{"compound": "monoclinic ZrHfSr2O6", "space_group": "P2_1/c", "system": "neutral Va_O", "method": "HSE06 hybrid DFT", "total magnetic moment difference (cell with one vacancy minus perfect cell) [Bohr magnetons]": 0.00}
{"compound": "rhombohedral silver tantalate", "space_group": "R-3", "system": "neutral Va_O", "method": "r2SCAN meta-GGA", "total magnetic moment difference (cell with one vacancy minus perfect cell) [Bohr magnetons]": 0.00}